Computed values

crystal; case; functional; remark; Pt-F separation at the saddle point (bond formed in the reaction) [Å]; O-H separation at the saddle point (bond formed in the reaction) [Å]; r(F-H) at the TS, bond broken [Å]; O-Pt interatomic distance at the saddle point, shorter of two bonds the reaction breaks [Å]; O-Pt interatomic distance at the saddle point, longer of two bonds the reaction breaks [Å]; lower bound on the imaginary frequency of the transition state [cm-1]
Pt(111), with a quarter layer of O in fcc hollows (2×2); "etch step *Pt + *OH + HF(g) → *Pt-F + H2O(g) (HF turning OH into H2O; once the site has reacted with 1 HF), periodic surface cell, 1.07 nm² in area"; r2SCAN+rVV10; its electronic state is in doubt; 2.39; 1.41; 1.00; 2.04; 2.52; 145